Calculated properties

r2SCAN+rVV10 with HSE06 band edges gives cubic CoSi(110)/cubic BP(110) (remark: this method failed a lab check: a barrier's change between two metals on one substrate) an n-SBH of 1.35 eV and a p-SBH of 0.60 eV.
r2SCAN+rVV10 with HSE06 band edges predicts that Cmcm HfGe2(021) on Pnma LaLuO3(100) (remark: this method failed a lab check: a barrier's change between two metals on one substrate) has an n-SBH of 3.25 eV and a p-SBH of 3.31 eV.
r2SCAN+rVV10 with HSE06 band edges predicts that the Tl(0001)/LaGaO₃(100) interface has an n-SBH of 1.79 eV.
r2SCAN with HSE06 band edges predicts that Ir2Si on Si(001), with segregated Zr (remark: this method failed its lab check) has an n-SBH of 0.66 eV and a p-SBH of 0.46 eV.